Task: estimate the PBEsol result for δ-AuSn (space group P63/mmc).
Answer: DOS within ~0.2 eV of EF 0.326 states/eV per atom, Fermi-surface average of vF 11.49 10⁵ m/s, Drude plasma energy ħω_p averaged over directions 7.385 eV, ωp (basal plane) 7.612 eV, Drude plasma energy ħω_p along the c axis 6.909 eV and ρ0λ averaged over transport directions 10.83 10⁻¹⁶ Ω m²